DFT results

| Compound | Functional | Energy relative to the initial configuration [eV] |
|---|---|---|
| Si: silicon with 2 B added and 3 Si removed, in charge state −2, structure 4db6c8 | PBEsol | -0.38 |